Simulation summary

DD-PBE0 on HSE06 geometries gives a nitrogen–nitrogen defect pair (N_{O}–N_{O}) in magnesia (MgO) (charge +1, spin 1/2, about D2h symmetry, nucleus: Mg with 5 O at 2.07 to 2.12 Å and 1 N at 2.25 Å, 2.25 Å from the atom with the most spin, mean of 4 alike) (remark: this charge is never the stable one; the isotropic part lacks core polarization) an A_iso(²⁵Mg) of -7.83 MHz and a b(²⁵Mg) = (A∥ − a)/2 of -1.13 MHz.